Simulation summary

[HSE06] MgSnAsP (I212121), vacancy on the magnesium sublattice (VMg): (+2/+1) level relative to the valence band maximum = 0.46 eV, (+2/+1) level's depth below the conduction band minimum = 1.25 eV, (+1/0) level relative to the valence band maximum = 0.67 eV, (+1/0) level's depth below the conduction band minimum = 1.05 eV, (0/−2) level relative to the valence band maximum = 0.86 eV, (0/−2) level's depth below the conduction band minimum = 0.85 eV
[r²SCAN+rVV10] GexRh1−xSe (x = 0.625) (Pnma), disordered solid solution (remark: The cell didn't keep the structure that is given, since its atoms moved up to 0.9 Å from their sites, so its values are those of a distorted form): bond length ⟨Ge–Ge⟩ = 3.05 Å, average Ge–Rh bond length = 2.46 Å, average Ge–Se bond length = 2.69 Å, bond length ⟨Rh–Rh⟩ = 2.96 Å, average Rh–Se bond length = 2.49 Å